Calculated properties

diamond cubic Si, pair made of a substitutional Au dopant and a Fe interstitial, most stable configuration of each charge state by DFT-HSE06 (remark: the spin is unsure) → ε(+/0) − Ev 0.41 eV, dε(+1/0)/dP, referenced to the VBM -1 meV/GPa, d[EC − ε(+1/0)]/dP -16 meV/GPa
anatase (TiO2), pair made of an Al-on-Ti substitution and an Y-on-Ti substitution, most stable configuration of each charge state by DFT-HSE06 (remark: its two charges lie on unlike sites or axes; not checked against measurements) → ε(0/2-) − Ev 1.29 eV, dε(0/-2)/dP, referenced to the VBM -8 meV/GPa, d[EC − ε(0/-2)]/dP 7 meV/GPa
wurtzite ZnO, pair made of a N-on-O substitution and a Na-on-Zn substitution, most stable configuration of each charge state by DFT-HSE06 (remark: its two charges lie on unlike sites or axes; not checked against measurements) → ε(2+/-) − Ev 1.09 eV, dε(+2/-1)/dP, referenced to the VBM -40 meV/GPa, d[EC − ε(+2/-1)]/dP 56 meV/GPa
ordered Hf0.5Zr0.5O2 (P-1, no. 2), Cr interstitial, alloy with ordered site occupancies by r2SCAN with HSE06 band edges (remark: a lower state may be missing; less sure for a partly filled d or f shell; an unsure finite-size correction; the host's gap may be too narrow) → ε(4+/3+) − Ev 0.96 eV, Ec − ε(4+/3+) 4.42 eV, ε(3+/2+) − Ev 2.34 eV, Ec − ε(3+/2+) 3.04 eV
beta-Ga2O3, pair made of a C-on-O substitution and an O monovacancy, first O site 4-coordinate by Ga, mean 2.01 Å, second O site 3-coordinate by Ga, mean 1.87 Å, spin-only moments 1 μB (charge -1) and 0 μB (charge -2), charge -1 in a higher-lying local minimum by DFT-r2SCAN (remark: one charge is never the lowest (negative U); this method missed its lab check) → ε(-/2-) − Ev 2.33 eV, Ec − ε(-/2-) 0.69 eV
interstitially incorporated Rh in amorphous Ga2O3, averaged over the lowest-energy site in each cell by r2SCAN+rVV10 on r2SCAN geometries (remark: not checked against measurements; a learned potential made the glass; charge or spin leaves the guest in some cells) → ε(+/0) − Ev 2.39 eV
tetragonal SrTiO3, Hg-on-Ti substitution, total magnetic moment 0 μB for q = 0 and 1 μB for q = -1, metastable configuration at q = 0 by HISS (remark: one charge is never the lowest (negative U); depends on the cell's size; may include a distortion of the host itself; this method missed its lab check) → ε(0/-) − Ev 1.40 eV, Ec − ε(0/-) 2.66 eV
sapphire (Al2O3), Ta interstitial, spin state with total moment 1 μB for defect charge +2 and 2 μB for defect charge +1 by HISS (remark: one charge is never the lowest (negative U); this method missed its lab check) → ε(2+/+) − Ev 5.97 eV, Ec − ε(2+/+) 3.48 eV
ordered ZnSe0.25S0.75 (P-43m, no. 215), Ti interstitial, alloy with ordered site occupancies by G0W0 from r2SCAN + r2SCAN relaxation energies (remark: a lower state may be missing; less sure for a partly filled d or f shell; an unsure finite-size correction; a charge may not be stable; the host's gap may be too narrow; a doubtful quasiparticle; not converged with the cell's size; not checked against measurements) → ε(4+/3+) − Ev 0.56 eV
interstitially incorporated Ta in amorphous Si3N4, averaged over the lowest-energy site in each cell by r2SCAN+rVV10 on r2SCAN geometries (remark: not checked against measurements; a learned potential made the glass; the guest binds to a flaw of the glass in some cells; inside a band) → ε(4+/3+) − Ev -0.19 eV
monoclinic HfO2, pair made of a Mg-on-Hf substitution and a Ti-on-Hf substitution, total magnetic moment 0 μB for q = 0 and 1 μB for q = -1, metastable configuration at q = 0 by HISS (remark: may be a broken-symmetry spin state; one charge is never the lowest (negative U); this method missed its lab check) → ε(0/-) − Ev 1.16 eV, Ec − ε(0/-) 5.42 eV
Ga3AlP4 (P-43m), interstitial Ti, an ordered alloy by r2SCAN with HSE06 band edges (remark: a lower state may be missing; less sure for a partly filled d or f shell; a charge may not be stable; an unsure finite-size correction) → ε(4+/3+) − Ev 0.00 eV, Ec − ε(4+/3+) 2.29 eV, ε(3+/2+) − Ev 0.22 eV, Ec − ε(3+/2+) 2.06 eV
quartz (SiO2) (P3221, no. 154), pair made of a C-on-Si substitution and a C-on-Si substitution, most stable configuration of each charge state by DFT-HSE06 (remark: depends on the cell's size; the pair may not be bound; not checked against measurements) → ε(+/0) − Ev 2.84 eV, dε(+1/0)/dP, referenced to the VBM -247 meV/GPa, d[EC − ε(+1/0)]/dP 352 meV/GPa
normal spinel MgAl2O4, Pd-on-Mg substitution by r2SCAN with HSE06 band edges (remark: less sure for a partly filled d or f shell; a charge may not be stable; an unsure finite-size correction; the carriers may be the host's own; the host's gap may be too narrow) → ε(3+/2+) − Ev 0.09 eV, Ec − ε(3+/2+) 7.09 eV
cubic Y2O3, Ca-on-Y substitution, on Y bonded to 6 O at 2.28 Å on average, magnetization 1 μB per cell at charge 0 and 0 μB per cell at charge -1 by HISS (remark: the same atoms are lower as another defect; this method missed its lab check) → ε(0/-) − Ev 1.14 eV, Ec − ε(0/-) 5.28 eV
cubic Sc2O3, W-on-Sc substitution, site 8a, first coordination shell 6 × O, average site–O distance 2.12 Å by r2SCAN with HSE06 band edges (remark: spin-orbit coupling matters here, and is left out; less sure for a partly filled d or f shell; a charge may not be stable; the host's gap may be too narrow) → ε(-/2-) − Ev 5.64 eV, Ec − ε(-/2-) 0.06 eV
Te1 Zn1 (F-43m, no. 216), pair made of an Al-on-Zn substitution and an Al-on-Zn substitution, most stable configuration of each charge state by DD-r2SCAN (remark: the pair may not be bound; not checked against measurements) → ε(2+/0) − Ev 1.83 eV, dε(+2/0)/dP, referenced to the VBM -23 meV/GPa, d[EC − ε(+2/0)]/dP 128 meV/GPa
C (Fd-3m, no. 227), NV center, spin state with total moment 2 μB for defect charge -1 and 1 μB for defect charge -2 by DFT-r2SCAN (remark: this method missed its lab check) → ε(-/2-) − Ev 4.31 eV, Ec − ε(-/2-) 0.05 eV
monoclinic ZrO2, N-on-O substitution, 3-fold Zr-coordinated O site, mean distance 2.09 Å, total magnetic moment 1 μB for q = +2 and 0 μB for q = +1, metastable configuration for q = +2 by DD-r2SCAN (remark: one charge is never the lowest (negative U)) → ε(2+/+) − Ev 2.09 eV, Ec − ε(2+/+) 3.92 eV
cubic GaP, Hg-on-Ga substitution, most stable configuration of each charge state by DD-r2SCAN (remark: not checked against measurements) → ε(0/-) − Ev 0.20 eV, dε(0/-1)/dP, referenced to the VBM -1 meV/GPa, d[EC − ε(0/-1)]/dP -17 meV/GPa
4H-SiC (P63mc, no. 186), pair made of a Si monovacancy and a F interstitial, at a cubic (k) Si lattice site, total spin moment 1 μB in the -2 charge state and 0 μB in the -3 charge state by DFT-r2SCAN (remark: this method missed its lab check) → ε(2-/3-) − Ev 2.59 eV, Ec − ε(2-/3-) 0.02 eV
interstitially incorporated Ti in amorphous LaAlO3, averaged over the lowest-energy site in each cell by r2SCAN+rVV10 on r2SCAN geometries (remark: not checked against measurements; a learned potential made the glass; charge or spin leaves the guest in some cells) → ε(2+/+) − Ev 3.50 eV
substitutional titanium on the tungsten sublattice of an unsupported 2H-WS2 monolayer at 2% tensile biaxial strain by rev-vdW-DF2 (remark: such values missed their lab check) → ε(-/2-) − Ev 1.66 eV, Ec − ε(-/2-) -0.21 eV, (-1/-2) transition level referenced to vacuum -4.21 eV
rhombohedral LaAlO3 (R-3c), Ca on La's site, net spin 1 μB at charge 0 and 0 μB at charge -1 by DD-r2SCAN → ε(0/-) − Ev 0.68 eV, Ec − ε(0/-) 5.57 eV
interstitially incorporated Ir in amorphous GeSe2, averaged over the lowest-energy site in each cell by PBEsol on r2SCAN geometries (remark: not checked against measurements; a learned potential made the glass; the guest binds to a flaw of the glass in some cells) → ε(+/-) − Ev 0.54 eV
wurtzite CdS (P63mc), Rh on Cd's site by DD-RSH-CAM (remark: less sure for a partly filled d or f shell) → ε(+/0) − Ev 0.39 eV, Ec − ε(+/0) 2.42 eV
zinc-blende GaAs, pair made of Ga on the As site and a Si-on-As substitution, most stable configuration of each charge state by DFT-HSE06 (remark: the spin is unsure) → ε(0/-) − Ev 0.34 eV, dε(0/-1)/dP, referenced to the VBM -5 meV/GPa, d[EC − ε(0/-1)]/dP 122 meV/GPa
extra Rh atom in borophosphosilicate glass at a 3:2:14 ratio of B to P to Si, averaged over the lowest-energy site in each cell by PBEsol on r2SCAN geometries (remark: not checked against measurements; the glass is a bond-switching model) → ε(2+/+) − Ev 0.45 eV, ε(+/0) − Ev 2.28 eV, ε(0/-) − Ev 2.87 eV
1T-HfS2, Gd-on-Hf substitution by HSE06 + a hydrogenic model with r2SCAN's band mass (remark: not checked against measurements; 4f levels left out) → ε(0/-) − Ev 0.03 eV, Ec − ε(0/-) 1.83 eV
rhombohedral BaTiO3, Rh-on-Ti substitution by DD-RSH-CAM (remark: less sure for a partly filled d or f shell; the carriers may be the host's own; a charge may not be stable) → ε(2-/3-) − Ev 3.81 eV, Ec − ε(2-/3-) 1.38 eV
ordered In0.5Al0.5P (P-4m2, no. 115), Mo-on-In substitution by r2SCAN with HSE06 band edges (remark: less sure for a partly filled d or f shell) → ε(+/0) − Ev 1.24 eV, Ec − ε(+/0) 1.02 eV, ε(0/-) − Ev 1.86 eV, Ec − ε(0/-) 0.40 eV
hexagonal GaN, pair made of an Al-on-Ga substitution and a Li-on-Ga substitution, spin state with total moment 3 μB for defect charge +1 and 2 μB for defect charge 0 by DD-r2SCAN (remark: the same atoms are lower as another defect; the spin is unsure) → ε(+/0) − Ev 0.32 eV, Ec − ε(+/0) 3.37 eV